With DFT-LDA, we obtain for Zn2Pd2MgBa (P-3m1, trigonal) a softest optical mode frequency at q = 0 (negative if unstable) of 64.79 cm^-1.